low-density amorphous InGaZnO4 (5.24 g/cm³), Ga atom (with a share of the trapped electrons; neighbours O at 1.85, 1.86 and 1.97 Å; nearest metal Ga at 2.67 Å; 1.67 Å from the defect) at an O vacancy (charge 0; the missing O was bonded to 2 Ga and 1 Zn; nearest metals Ga at 1.6 Å, Ga at 1.7 Å, Zn at 2.6 Å, Ga at 3.3 Å and Zn at 3.5 Å) by r²SCAN (remark: a learned potential made the glass) => defect-induced increase in the s-electron population of the atom's sphere 0.06
glassy SiO2, reaction Si-O + HCl → Si-Cl + H-O of one molecule with one Si-O bond, lowest found in a search over such bonds by r2SCAN+rVV10 (remark: this method missed its lab check on reaction energies; a learned potential made the glass) => E(product) − E(empty glass) − E(free molecule) -0.41 eV